DFT results

(11-20) face of alpha-AlF3, reaction Al* + 3 F* + PMe3(g) → Al vacancy + AlF3(PMe3)(g) at a top Al atom (originally bonded to 5 F), lateral cell area of 1.39 nm² | r2SCAN+rVV10 (remark: not checked against measurements) | overall energy of reaction per atom etched: 2.60 eV
SnF4 surface with (001) orientation, reaction Sn* + 4 F* + 2 Hacac(g) → Sn vacancy + SnF2(acac)2(g) + 2 HF(g) at a top Sn atom (originally bonded to 6 F), lateral cell area of 1.65 nm² | r2SCAN+rVV10 (remark: this method missed its lab check on which materials etch) | overall energy of reaction per atom etched: 3.51 eV
HfF4 (amorphous), reaction Hf* + 4 F* + 4 Sn(acac)2(g) → Hf vacancy + Hf(acac)4(g) + 4 SnF(acac)(g) at a top Hf atom (originally bonded to 6 F), lateral cell area of 1.39 nm² | ωB97M-V//r2SCAN+rVV10 (remark: r2SCAN+rVV10 missed its lab check on which materials etch; one site of one small amorphous model) | overall energy of reaction per atom etched: 2.02 eV
β-ZrF4(100), reaction Zr* + 4 F* + 3 Hhfac(g) → Zr vacancy + ZrF(hfac)3(g) + 3 HF(g) at a top Zr atom (originally bonded to 6 F), 1.54 nm² cell | RPBE//r2SCAN+rVV10 (remark: r2SCAN+rVV10 missed its lab check on which materials etch) | overall energy of reaction per atom etched: 1.54 eV
(10-10) surface of fluorinated wurtzite-type ZnO, 11.9 F atoms/nm², reaction Zn* + 2 F* + 2 SiI4(g) → Zn vacancy + ZnI2(g) + 2 SiFI3(g) at a top Zn atom (originally bonded to 4 F and 1 O), lateral cell area of 1.34 nm² | ωB97M-V//r2SCAN+rVV10 (remark: r2SCAN+rVV10 missed its lab check on which materials etch; the surface is metastable, as it has a lower form) | overall energy of reaction per atom etched: -0.35 eV
fluorinated (111) facet of bixbyite Y2O3 carrying 3.1 F per square nanometre, reaction Y* + 3 F* + 2 Sn(acac)2(g) → Y vacancy + YF(acac)2(g) + 2 SnF(acac)(g) at a top Y atom (originally bonded to 3 O and 3 F), lateral cell area of 1.94 nm² | HSE06-D3(BJ)//r2SCAN+rVV10 (remark: r2SCAN+rVV10 missed its lab check on which materials etch) | overall energy of reaction per atom etched: 6.82 eV
ZnF2 surface with (110) orientation, reaction Zn* + 2 F* + 2 H2(g) → Zn vacancy + ZnH2(g) + 2 HF(g) at a top Zn atom (originally bonded to 5 F), lateral cell area of 1.65 nm² | r2SCAN+rVV10 (remark: this method missed its lab check on which materials etch) | overall energy of reaction per atom etched: 5.07 eV
fluorinated β-Ga2O3(010), with 11.6 F per nm², reaction Ga* + 3 F* + 2 HBr(g) → Ga vacancy + GaFBr2(g) + 2 HF(g) at a top Ga atom (originally bonded to 3 F and 2 O), 1.37 nm² cell | ωB97M-V//r2SCAN+rVV10 (remark: r2SCAN+rVV10 missed its lab check on which materials etch; the surface is metastable, as it has a lower form) | overall energy of reaction per atom etched: 3.81 eV